Simulation summary

Within HSE06, a (110) slab of InIrY2 (P4/mmm) (4.9 Å film) (remark: doubtful: it includes the strain energy of another functional's geometry) is found to have a surface energy of 0.98 J/m^2.

Within r2SCAN, a film, in (0001) orientation, of In3Pt2 (about 11 Å thick, with Ga for the outermost In) (remark: doubtful) is found to have a vacuum work function of 4.87 eV.

Within PBEsol, zinc substituting for silicon in stannite HgCu2SiTe4 (1 in 4) is found to have a substitutional energy of -0.22 eV.

A (10-10) slab of VAgK2Cl6 (P-3m1) (11.9 Å film) was studied in HSE06, where its maximum spin magnetic moment on a single atom equals 1.843 μB.

Within vdW-DF2, a film, in (001) orientation, of ZnZr2Mg2 (about 10 Å thick (on the ordered crystal's own axes), with Hg for the outermost Mg) is found to have a vacuum work function of 4.33 eV.

A 2D slab of WSSe (Pnnm) (2 layers) was studied in LDA, where its electron affinity (EA) equals 4.02 eV.

Al3Zr2 (Fdd2) was studied in v2-sregTM, where its electronic density of states near the Fermi level (within about 0.4 eV) equals 0.573 states/eV per atom.

Within r2SCAN+SOC, a sheet of Hf2TaSe6 is found to have a vacuum work function of 4.92 eV.

A neutral F vacancy in AuAgF6 (P312) (24-atom cell) was studied in r2SCAN+rVV10, where its cell spin magnetic moment equals 1 μB and its maximum spin magnetic moment on a single atom equals 0.486 μB.

The neutral gold vacancy (site 4 of 5) in AlAgAu14 (P4/mmm) (32-atom cell, from the pure elements) was studied in PBEsol, where its E_form equals 0.66 eV.

Nitrogen substituting for sulfur (site 3 of 3) in Cd5S3Te2 (Cm) (1 in 9) was studied in PET-OMat-S (machine-learned potential), where its substitutional energy equals 3.14 eV.

In experiments on undoped AlAgO2 (β, cristobalite type), the band gap is 2.83 eV. Within SCAN0, selenium substituting for oxygen in AlAgO2 (P63/mmc) (1 in 16) is found to have a calculated largest spacing between adjacent energy levels near the Fermi level of 3.293 eV and a calculated HOMO-LUMO gap of 3.293 eV.

Within TASK, sulfur substituting for oxygen (site 2 of 3) in thortveitite-type Sc2Ge2O7 (1 in 21) is found to have a calculated largest spacing between adjacent energy levels near the Fermi level of 4.931 eV and a calculated HOMO-LUMO gap of 4.931 eV.

Within PBEsol, a (001) slab of Co6Ti5Sc (Immm) (6.3 Å film) is found to have a vacuum work function of 4.35 eV.

Within PET-MAD-S 1.6 (machine-learned potential), Rh substituting for Ir (13-fold site) in Ir3Si (I4/mcm) (1 in 24) is found to have a substitutional energy of -0.15 eV.

Within MS1, ScAsTe (Pnma) is found to have a calculated E_gap of 0.22 eV.